DFT results

Crystal & Space group & Functional & Result \\
\hline
NbP$_{4}$O$_{12}$ & C2/c, No. 15 & DFT (r2SCAN) & one-dimensional rms displacement of Nb atoms at 298 K 0.074 Å; one-dimensional rms displacement of P atoms at 298 K 0.082 Å; one-dimensional rms displacement of O atoms at 298 K 0.113 Å \\
clinopyroxene MgGeO3 & C2/c & DFT (r2SCAN) & one-dimensional rms displacement of Mg atoms at 298 K 0.073 Å; one-dimensional rms displacement of Ge atoms at 298 K 0.061 Å; one-dimensional rms displacement of O atoms at 298 K 0.075 Å \\
La3Fe2O10 & C2/m & r2SCAN+U & one-dimensional rms displacement of La atoms at 298 K 0.091 Å; one-dimensional rms displacement of Fe atoms at 298 K 0.070 Å; one-dimensional rms displacement of O atoms at 298 K 0.091 Å \\
Ba$_{2}$GeSb$_{4}$S$_{10}$ & P4$_{2}$/mbc, No. 135 & r2SCAN+rVV10 & one-dimensional rms displacement of Ba atoms at 298 K 0.125 Å; one-dimensional rms displacement of Ge atoms at 298 K 0.107 Å; one-dimensional rms displacement of Sb atoms at 298 K 0.123 Å; one-dimensional rms displacement of S atoms at 298 K 0.124 Å \\
double perovskite NaBa$_{2}$IO$_{6}$ & - & DFT (r2SCAN) & one-dimensional rms displacement of Na atoms at 298 K 0.088 Å; one-dimensional rms displacement of Ba atoms at 298 K 0.084 Å; one-dimensional rms displacement of I atoms at 298 K 0.060 Å; one-dimensional rms displacement of O atoms at 298 K 0.105 Å \\
pentlandite-type Co$_{8}$RuS$_{8}$ & - & DFT (r2SCAN) & one-dimensional rms displacement of Co atoms at 298 K 0.065 Å; one-dimensional rms displacement of Ru atoms at 298 K 0.057 Å; one-dimensional rms displacement of S atoms at 298 K 0.066 Å \\
YIn3Se4 & R-3m & r2SCAN+rVV10 & one-dimensional rms displacement of Y atoms at 298 K 0.098 Å; one-dimensional rms displacement of In atoms at 298 K 0.162 Å; one-dimensional rms displacement of Se atoms at 298 K 0.121 Å \\
ZnGeO$_{3}$ & C2/c, No. 15 & DFT (r2SCAN) & one-dimensional rms displacement of Zn atoms at 298 K 0.088 Å; one-dimensional rms displacement of Ge atoms at 298 K 0.069 Å; one-dimensional rms displacement of O atoms at 298 K 0.084 Å \\
gamma-CoV$_{2}$O$_{6}$ & P-1, No. 2 & r2SCAN+U & one-dimensional rms displacement of Co atoms at 298 K 0.076 Å; one-dimensional rms displacement of V atoms at 298 K 0.068 Å; one-dimensional rms displacement of O atoms at 298 K 0.087 Å \\
Bi12SiO20 & I23 & DFT (r2SCAN) & one-dimensional rms displacement of Bi atoms at 298 K 0.103 Å; one-dimensional rms displacement of Si atoms at 298 K 0.084 Å; one-dimensional rms displacement of O atoms at 298 K 0.112 Å \\
pentlandite-type Co$_{8}$RhS$_{8}$ & - & DFT (r2SCAN) & one-dimensional rms displacement of Co atoms at 298 K 0.066 Å; one-dimensional rms displacement of Rh atoms at 298 K 0.061 Å; one-dimensional rms displacement of S atoms at 298 K 0.067 Å \\
Ba$_{3}$La$_{2}$(CO$_{3}$)$_{5}$F$_{2}$ & C2/m, No. 12 & DFT (r2SCAN) & one-dimensional rms displacement of Ba atoms at 298 K 0.096 Å; one-dimensional rms displacement of La atoms at 298 K 0.076 Å; one-dimensional rms displacement of C atoms at 298 K 0.087 Å; one-dimensional rms displacement of O atoms at 298 K 0.111 Å; one-dimensional rms displacement of F atoms at 298 K 0.128 Å \\